{"formula": "La₂RuAu", "sg": "P2/m", "xc": "r2SCAN", "formation energy [eV per atom]": -0.52}
{"formula": "manganese(III) sulfide", "sg": "P3̄1c", "xc": "r2SCAN", "formation energy [eV per atom]": -0.88}
{"formula": "Nb₃P₂", "sg": "Pnma", "xc": "r2SCAN", "formation energy [eV per atom]": -0.98}
{"formula": "PtSnO₄", "sg": "Cmmm", "xc": "r2SCAN", "formation energy [eV per atom]": -1.22}